Simulation summary

an O vacancy defect near the polar-face SiO<sub>2</sub>/4H-SiC interface, model no. 3 (2.7 Å into a-SiO<sub>2</sub> from interface 1, SiO<sub>2</sub>/4H-SiC(0001) (Si face), 2 Si neighbors) was studied in DFT-HSE06 (remark: one site in one model; this method missed its lab check; includes rebonding), where its configuration coordinate displacement ΔQ for the +2/0 transition equals 10.6 amu^½ Å.
Ti<sub>Hf</sub>-Mg<sub>Hf</sub> in ordered Hf<sub>0.5</sub>Zr<sub>0.5</sub>O<sub>2</sub> (Pc) (polar orthorhombic, layer-by-layer Hf/Zr ordering on (001), defect charge -2) was studied in DFT-r2SCAN, where its average Bader charge of 2 O atoms 3.0 Å from the defect center equals -1.36 e, its atoms-in-molecules (AIM) charge of one oxygen atom 3.2 Å from the defect's center equals -1.29 e, its atoms-in-molecules (AIM) charge of one zirconium atom 3.3 Å from the defect's center equals 2.65 e, its atoms-in-molecules (AIM) charge of one oxygen atom 3.7 Å from the defect's center equals -1.32 e, its atoms-in-molecules (AIM) charge of one oxygen atom 3.8 Å from the defect's center equals -1.36 e and its average Bader charge of 2 O atoms 3.9 Å from the defect center equals -1.32 e.
An In atom (neighbours O at 2.09, 2.12, 2.12, 2.18 and 2.47 Å; nearest metal Ga at 3.00 Å; 5.31 Å from the defect) at an O vacancy holding one H (charge 0; as H on metal; the missing O was bonded to 1 In and 2 Ga; nearest metals Ga at 1.7 Å, In at 2.2 Å, Ga at 2.4 Å, Ga at 3.4 Å and Ga at 3.8 Å) in amorphous multicomponent oxide with In, Ga and Zn cations in a mole ratio of 2:3:1 was studied in HSE06 on r2SCAN geometries (remark: a learned potential made the glass; this form is never the stable one in HSE06), where its local s spin magnetization inside the PAW sphere equals 0.032 electrons, its spin-up minus spin-down p occupancy of the atom's PAW sphere equals 0.028 electrons and its d contribution to the atomic spin moment inside the PAW sphere equals 0.015 electrons.
Si on C's site next to vanadium (V, which isn't a vacancy) on Si's site in 4H-SiC (P63mc) (4H polytype, charge 0, Cs but nearly C3v symmetry) was studied in PBEsol at r2SCAN's lattice, where its average Si–Si bond length over 3 bonds to the defect Si equals 2.198 angstrom.
Within LAK on r2SCAN geometries, an O atom (bonded to 3 Ga; 3.16 Å from the defect) at an O vacancy with one H 2.2 Å away (charge -1; as H on metal; the missing O was bonded to 3 Ga; the metals nearest to the vacant site are Ga at 1.6 Å, Ga at 1.6 Å, Ga at 2.5 Å, Ga at 3.2 Å and Ga at 3.3 Å) in amorphous multicomponent oxide with In, Ga and Zn cations in a mole ratio of 1:3:2 (remark: such values missed their lab check; a learned potential made the glass; metals trap two of the electrons, and in HSE06 such forms are almost never as stable as charge +1) is found to have an electric quadrupole coupling constant C_Q of the O-17 nucleus of 4.27 MHz.
the gas-phase abstraction W((CH3)3CN)2(N(CH3)2)2 + OH → W((CH3)3CN)2(CH3NCH2)(N(CH3)2) + H2O was studied in r2SCAN-D4//ωB97X-D3(BJ) (remark: the same calculation in ωB97M-V missed its lab check on transition metals' reaction enthalpies), where its molar reaction enthalpy Δ<sub>r</sub>H at T = 298 K equals -123.2 kJ/mol.
Within r2SCAN+rVV10, the reaction Si-O + HBr → Si-Br + H-O of one molecule with one Si-O bond in FSG (SiOF) with 7 at.% F (modeled as Si<sub>36</sub>F<sub>8</sub>O<sub>68</sub>) (at one Si–O–Si linkage of 128°, 1.63 Å breaking bond selected for a low-energy final state, target Si bonded to 4 O, leaving O to 2 Si) (remark: this method missed its lab check on reaction energies; the glass is a bond-switching model) is found to have a reaction energy relative to the gas-phase molecule and the pristine glass (negative = exothermic) of -0.20 eV.
Si-Si oxidation in SiH(SiH<sub>3</sub>)(OH)-SiH<sub>3</sub> (Si cluster model) by aqueous H<sub>2</sub>O<sub>2</sub> + HF (3 explicit H2O added, c(etchant) = 1 mol/L, etchant parts already associated, alternative path other than the lowest, multistep oxidation) was studied in ωB97M-V/SMD//B3LYP-D4 (remark: this method missed its lab check), where its Gibbs energy of activation at 25 °C taken as the largest increase from the reactants or any preceding minimum equals 109.7 kJ/mol.